First-principles data

At the optB88-vdW//rev-vdW-DF2 level, *C2H4 + *O → *CH2CH + *OH on Ru(0001) (remark: the same calculation in rev-vdW-DF2 missed its lab check) shows an activation barrier with respect to the separately adsorbed reactants of 1.48 eV.